Calculated properties

We ran HSE06-D3(BJ)//r²SCAN+rVV10 on the etch step (*O)2SiF(OH) + HCl(g) → (*O)SiClF(OH) + *OH (HCl breaking the Si-O back bond) on amorphous SiO$_{2}$ with an OH coverage of 4.1 nm⁻² (initial bond lengths at one Si site: Si–F 1.59 Å, Si–O 1.59, 1.61, 1.63 Å, cell area 1.45 nm²) (remark: r2SCAN+rVV10 missed its lab check on barriers; one patch of a glass that a learned potential made; one site of one small amorphous model; the reference surface relaxed to a lower form; the surface is metastable, as it has a lower form) and found that its intrinsic activation energy (relative to the adsorbed reactant) is 1.37 eV, its energy of the TS referenced to the separated reactants is 0.87 eV and its transition-state energy relative to the final state, E$_{TS}$ − E$_{FS}$ is 0.52 eV.
We ran r²SCAN+rVV10 on the etch step (*Si)(*SiH)2SiF + HF(g) → (*SiH)2SiF2 + *SiH (HF breaking the Si-Si back bond) on Si(110) with a single hydrogen atom chemisorbed on each first-layer silicon atom (1.25 nm² surface cell) (remark: this method missed its lab check on barriers) and found that its energy barrier from the adsorbed reactants to the transition state is 1.75 eV, its ΔE‡ measured from the separated reactants is 1.45 eV and its back-reaction barrier is 2.45 eV.